## ordered In$_{0.5}$Ga$_{0.5}$As, primary Ga recoil, CuAu-ordered zinc-blende lattice, recoiling atom coordinated by 4 As, 144-atom supercell at 0 K, launched along [0.33 -1 -0.5] (25° from the nearest bonded neighbour), 1.0 Å impact parameter on the As atom 2.3 Å ahead
r2SCAN molecular dynamics results
remark: not checked against measurements; the damage lies in a narrow window, as a stronger kick left none; from the kinematics of one head-on collision with a free atom
minimum incident H ion energy to transfer the threshold displacement energy (any surviving defect): 203 eV
minimum incident He ion energy to transfer the threshold displacement energy (any surviving defect): 55.5 eV
minimum incident B ion energy to transfer the threshold displacement energy (any surviving defect): 24.5 eV
minimum incident F ion energy to transfer the threshold displacement energy (any surviving defect): 16.9 eV
minimum incident Ar ion energy to transfer the threshold displacement energy (any surviving defect): 12.3 eV
minimum incident As ion energy to transfer the threshold displacement energy (any surviving defect): 11.4 eV

## cubic aluminum antimonide (space group F$\bar{4}$3m, no. 216), primary Al recoil, 144-atom cell, T = 0 K, struck atom bound to 4 Sb atoms, initial momentum tilted about 3° from [100] and 53° from the direction of a bonding partner, Sb atom 4.7 Å forward along the recoil axis at a lateral offset of 2.0 Å
r2SCAN molecular dynamics results
remark: not checked against measurements; from the kinematics of one head-on collision with a free atom
minimum incident H ion energy to transfer the threshold displacement energy (any surviving defect): 98.7 eV
minimum incident He ion energy to transfer the threshold displacement energy (any surviving defect): 30.4 eV
minimum incident B ion energy to transfer the threshold displacement energy (any surviving defect): 16.8 eV
minimum incident F ion energy to transfer the threshold displacement energy (any surviving defect): 14.1 eV
minimum incident Ar ion energy to transfer the threshold displacement energy (any surviving defect): 14.2 eV
minimum incident As ion energy to transfer the threshold displacement energy (any surviving defect): 17.6 eV

## IGZO, primary O recoil, layered, Ga/Zn-ordered structure, axes b < a < c, bonded to 3 In and 1 Zn, 182-atom cell at 0 K, kicked about 3° off [001], 60° from pointing at a bonded neighbour, on a line that passes 1.7 Å from the Zn atom 4.1 Å ahead
r2SCAN molecular dynamics results
remark: this method missed its lab check in oxides; may be off, as a trajectory didn't conserve energy well; from the kinematics of one head-on collision with a free atom
minimum incident H ion energy to transfer the threshold displacement energy (any surviving defect): 61.4 eV
minimum incident He ion energy to transfer the threshold displacement energy (any surviving defect): 21.4 eV
minimum incident B ion energy to transfer the threshold displacement energy (any surviving defect): 14.2 eV
minimum incident F ion energy to transfer the threshold displacement energy (any surviving defect): 13.8 eV
minimum incident Ar ion energy to transfer the threshold displacement energy (any surviving defect): 16.8 eV
minimum incident As ion energy to transfer the threshold displacement energy (any surviving defect): 23.6 eV